DFT results

formula; functional; remark; result; experiment
Fd-3m YPt2(110) on R-3c Ba3W2O9(11-23); r²SCAN+rVV10; this method failed a lab check: work of separation; interfacial work of separation 1.38 J m⁻²; -
junction between CdSe0.625S0.375 and AlSb, coherently strained to (110)-oriented InAs; HSE06 + spin-orbit coupling; -; "VBM of CdSe0.625S0.375 relative to AlSb -1.400 eV; calculated bandgap of CdSe0.625S0.375 1.527 eV; calculated bandgap of AlSb 1.362 eV"; -
Si3N4 (0001) (P6_3/m) contacted by HfTe2 (0001) (P-3m1); r²SCAN+rVV10 with HSE06 band edges; this method failed a lab check: a barrier's change between two metals on one substrate; "barrier height Φ_Bn 4.98 eV; barrier height Φ_Bp 0.81 eV"; -
Si (110) with a Cd overlayer; r²SCAN with HSE06 band edges; -; "barrier height Φ_Bn 0.70 eV; barrier height Φ_Bp 0.42 eV"; Cd on Si: Schottky barrier for electrons = 0.78 eV (n-type Si, electrochemically deposited polycrystalline metal, I-V)
Rh(111) on La-ended La2SiO5(010) (X1 oxyorthosilicate structure); r²SCAN+rVV10; -; film–substrate separation 2.19 Å; -
film of amorphous Y0.6Be0.4O1.11N0.12 on 4H-SiC; DFT-r2SCAN; a learned potential made the glass; "density of the insulating layer 4.492 g cm⁻³; high-frequency dielectric constant of the insulator 3.785"; -
P-3m1 PtSe2(0001) on Fm-3m SrTe(100); r²SCAN+rVV10; -; "shortest interatomic distance across the interface 3.43 Å; interface dipole 0.71 eV"; -
Pm-3m ErMg(100) on I4mm BaSrTi2O6(110) [perovskite (100)]; r²SCAN+rVV10; this method failed a lab check: work of separation; interfacial work of separation 2.86 J m⁻²; -
P21/c Sr2B2O5(001) on F-43m SiC(110); r²SCAN+rVV10 with HSE06 band edges; -; "VBM of Sr2B2O5 relative to SiC -3.08 eV; CBM of Sr2B2O5 relative to SiC 0.86 eV"; -
La2Ni3 on Ga2AsSb(001); r²SCAN with HSE06 band edges; this method failed its lab check; "barrier height Φ_Bn -0.19 eV; barrier height Φ_Bp 0.60 eV"; -
Fm-3m Al(100) on P-42m AgIn5Se8(001); r²SCAN+rVV10; this method failed a lab check: work of separation; interfacial work of separation 0.59 J m⁻²; -
FePt (001) (P4/mmm) on AlGaAs2 (112) (P-4m2) [zincblende (110)]; r²SCAN+rVV10; -; "shortest interatomic distance across the interface 2.39 Å; interface dipole -0.05 eV"; -